Computed values

When the etch step (*Si)2(*SiCl)CCl + HCl(g) → (*Si)2CHCl + *SiCl2 (HCl breaking the C-Si dimer bond; C in place of the reacting Si atom) on Si(100)-(2×1), with one Cl on each dimer atom (1.18 nm² cell) is calculated with r2SCAN+rVV10, the change in surface-normal dipole per cell at the TS vs. the pre-reaction surface (outward positive) is -0.02 e Å, the Hirshfeld charge at the saddle point on the C atom taking part in the reaction is -0.20 e, the Hirshfeld charge at the saddle point on the Si atom taking part in the reaction is 0.21 e, the Hirshfeld charge at the saddle point on the Cl atom taking part in the reaction is -0.08 e, the Hirshfeld charge at the saddle point on the H atom taking part in the reaction is 0.03 e and the change in outward dipole moment per cell from the initial surface to the adsorbed products is 0.02 e Å.
When the reaction O-H* + TaCl5 → O-TaCl4* + HCl (first ligand exchange) on hydroxylated monoclinic ZrO2(001), with 7.5 bridging OH per nm² (1.07 nm² cell) is calculated with r2SCAN+rVV10, the shift in the cell's dipole toward the vacuum after the step and purge of any gaseous product, referenced to the pre-step surface is -0.32 e Å.
We ran r2SCAN+rVV10 on the etch step *Sn + *OH + HCl(g) + H2O(g) → *Sn-Cl + H2O(g) + H2O(g) (HCl turning OH into H2O, with H2O as the proton's relay) on hydroxylated rutile SnO2(110), with 4.7 terminal OH and 4.7 bridging OH per nm² (1.29 nm² cell) (remark: sensitive to the slab's thickness) and found that its shift in the out-of-plane dipole per cell relative to the pre-step surface (positive toward vacuum, after reaction and loss of any volatile product) is -0.15 e Å.
We ran r2SCAN+rVV10 on the reaction NH2N(CH3)2(g) → NH2* + N(CH3)2* (dissociative adsorption; NH2 goes to the N atom and N(CH3)2 to the Al atom) at two top atoms that face each other across a trough (bare Al and bare N) on clean (10-10)-oriented AlN surface (1.23 nm² cell) and found that its out-of-plane dipole moment change per cell from the starting surface to the transition state (outward positive) is 0.43 e Å and its change in the cell's outward dipole with the products adsorbed, from the surface before the step is 0.19 e Å.
When the etch step (*Ge)Ge(OH)3 + HF(g) → *GeH + GeF(OH)3(g) (HF breaking the last Ge-Ge back bond; once the site has reacted with 2 H2O) on Ge(111) with a monolayer of H (one on each outermost Ge atom) (1.25 nm² cell) is calculated with r2SCAN+rVV10, the change in surface-normal dipole per cell at the TS vs. the pre-reaction surface (outward positive) is -0.18 e Å, the Hirshfeld charge at the saddle point on the F atom taking part in the reaction is -0.21 e and the Hirshfeld charge at the saddle point on the H atom taking part in the reaction is 0.01 e.
When the etch step CH3F(g) → CH3 (on 1 O) + F (on 1 Ge) (CH3F breaking its C-F bond) on bare rutile GeO2(110) (1.07 nm² cell) is calculated with r2SCAN+rVV10 (remark: sensitive to the slab's thickness), the change in outward dipole moment per cell from the initial surface to the adsorbed products is 0.28 e Å.
We ran r2SCAN+rVV10 on the etch step (*Si)SiH3 → *SiH + SiH2(g) (SiH2 leaving; once the site has reacted with 2 H2) on Si0.5Ge0.5(100)-(2×1):H (one H per dimer atom) (at the Si that starts bonded to H at 1.48, H at 1.48, H at 1.49 and Si at 2.35 Å, whose 1.48 Å bond breaks, whose 2.35 Å bond breaks, 1.22 nm² cell) (remark: one random arrangement of the alloy; the saddle covers only part of the step) and found that its change in surface-normal dipole per cell at the TS vs. the pre-reaction surface (outward positive) is 0.00 e Å and its Hirshfeld charge at the saddle point on the H atom taking part in the reaction is -0.04 e.
When the reaction Ta-O-H* + GaMe3 → Ta-O-GaMe2* + CH4 (next cycle's ligand exchange; following O-H* + TaCl5 → O-TaCl4* + HCl and then O-TaCl4* + H2O → O-TaCl3(OH)* + HCl and then O-TaCl3(OH)* + H2O → O-TaCl2(OH)2* + HCl and then O-TaCl2(OH)2* + H2O → O-TaCl(OH)3* + HCl and then O-TaCl(OH)3* + H2O → O-Ta(OH)4* + HCl; the grafted Ta is bonded to one O and one OH of the surface) on α-cristobalite SiO2(101) with a single-silanol density of 4.9 nm⁻² (1.63 nm² cell) is calculated with r2SCAN+rVV10 (remark: other bonds change too), the out-of-plane dipole moment change per cell from the starting surface to the transition state (outward positive) is -0.04 e Å, the vacuum-referenced highest occupied level of the reacted slab once any volatile product has desorbed is -6.24 eV, the E_LUMO of the reacted slab vs. vacuum (any gas-phase product removed) is -1.95 eV and the shift in the cell's dipole toward the vacuum after the step and purge of any gaseous product, referenced to the pre-step surface is -0.04 e Å.
When the etch step *OH + *OH → *O + H2O(g) (H2O forming from OH and a neighbouring OH; once the site has reacted with 2 HBr) on pristine anatase TiO2(101) (1.16 nm² cell) is calculated with r2SCAN+rVV10, the change in surface-normal dipole per cell at the TS vs. the pre-reaction surface (outward positive) is -0.04 e Å, the vacuum-referenced energy of the slab's highest occupied state after reaction and desorption of any volatile product is -7.30 eV, the slab LUMO energy vs. vacuum after reaction, with any gas-phase product removed is -5.44 eV and the shift in the out-of-plane dipole per cell relative to the pre-step surface (positive toward vacuum, after reaction and loss of any volatile product) is 0.07 e Å.
When the reaction O-H* + Si(NCO)4 → O-Si(NCO)3* + HNCO (first ligand exchange) on α-Al2O3(0001) bearing 15.3 bridging OH per nm² (hydroxylated) (1.37 nm² cell) is calculated with r2SCAN+rVV10, the shift in the cell's dipole toward the vacuum after the step and purge of any gaseous product, referenced to the pre-step surface is -0.58 e Å.
When the reaction O-H* + Ti(NMe2)4 → O-Ti(NMe2)3* + HNMe2 (first ligand exchange) on hydroxylated MgO(111), with 13.1 bridging OH per nm² (0.91 nm² cell) is calculated with r2SCAN+rVV10, the shift in the cell's dipole toward the vacuum after the step and purge of any gaseous product, referenced to the pre-step surface is -0.27 e Å.
When the etch step CF4(g) → CF3 (on 1 C) + F (on 1 C) (CF4 breaking its C-F bond) on bare diamond(100)-(2×1) with unbuckled dimers (1.01 nm² cell) is calculated with r2SCAN+rVV10 (remark: r2SCAN+rVV10's magnetism here may be an artefact), the change in surface-normal dipole per cell at the TS vs. the pre-reaction surface (outward positive) is 0.10 e Å, the Hirshfeld charge at the saddle point on the F atom taking part in the reaction is -0.16 e and the change in outward dipole moment per cell from the initial surface to the adsorbed products is -0.20 e Å.
We ran r2SCAN+rVV10 on the etch step (*N)2(*NH)SiF + HCl(g) → (*N)(*NH)SiClF + *NH (HCl breaking the Si-N back bond (to *N)) on F/NH-terminated a-Si3N4 (4.3 F/nm², 4.3 NH/nm²) (at the Si that starts bonded to F at 1.59, N at 1.69, N at 1.80 and N at 1.84 Å, whose 1.80 Å bond breaks, 1.16 nm² cell) (remark: a ligand bridges two atoms, which the equation doesn't show; its edge-sharing tetrahedra may be unusually reactive; one patch of a glass that a learned potential made; one site of one small amorphous model; the surface is metastable, as it has a lower form) and found that its change in outward dipole moment per cell from the initial surface to the adsorbed products is -0.09 e Å.
When the etch step *InF3 + *O + HF(g) + HF(g) → *InF3-F + *O-H + HF(g) (HF splitting its H-F bond over InF3 and O, with a second HF as the proton's relay) on bixbyite In2O3(111) with a fluorinated surface holding 10.1 F per nm² (at a site with one In that starts bonded to O at 2.09, O at 2.17, O at 2.29, F at 2.11, F at 2.16 and F at 2.24 Å, 1.78 nm² cell) is calculated with r2SCAN+rVV10 (remark: a surface atom is also pulled from its site; the surface has many forms, and lower ones may exist), the shift in the out-of-plane dipole per cell relative to the pre-step surface (positive toward vacuum, after reaction and loss of any volatile product) is 0.08 e Å.
When the reaction AlCl3(g) → AlCl2* + Cl* (dissociative adsorption; AlCl2 goes to the C atom and Cl to the Si atom) at two bonded surface atoms (bare Si and bare C) on otherwise H-terminated 4H-SiC(11-20) (1.07 nm² cell) is calculated with r2SCAN+rVV10 (remark: the saddle covers only a later part of the step), the out-of-plane dipole moment change per cell from the starting surface to the transition state (outward positive) is -0.51 e Å.
When the etch step (*N)(*O)2SiF + HF(g) → (*O)2SiF2 + *NH (HF breaking the Si-N back bond) on amorphous Si2N2O surface with 1.7 NH2/nm², 3.4 OH/nm² and 3.4 NH/nm² (at the Si that starts bonded to F at 1.59, O at 1.62, O at 1.62 and N at 1.70 Å, whose 1.70 Å bond breaks, 1.18 nm² cell) is calculated with r2SCAN+rVV10 (remark: its edge-sharing tetrahedra may be unusually reactive; one patch of a glass that a learned potential made; one site of one small amorphous model; the surface is metastable, as it has a lower form), the change in outward dipole moment per cell from the initial surface to the adsorbed products is 0.09 e Å.
When the reaction Bi(CH3)3(g) → Bi(CH3)2* + CH3* (dissociative adsorption; Bi(CH3)2 goes to the In atom and CH3 to the P atom) at the two atoms of one dimer (bare In and bare P) on clean InP(001)-2×4 mixed-dimer model (2.77 nm² cell) is calculated with r2SCAN+rVV10, the out-of-plane dipole moment change per cell from the starting surface to the transition state (outward positive) is 0.19 e Å and the change in the cell's outward dipole with the products adsorbed, from the surface before the step is 0.15 e Å.
We ran r2SCAN+rVV10 on the etch step PF3(g) → F (on 2 Mo) + PF2 (near the surface, with no covalent bond to it) (PF3 breaking its P-F bond) on monolayer MoS2 with a top-layer S vacancy fraction of 1/16 (1.40 nm² cell) and found that its change in surface-normal dipole per cell at the TS vs. the pre-reaction surface (outward positive) is 0.22 e Å and its change in outward dipole moment per cell from the initial surface to the adsorbed products is 0.05 e Å.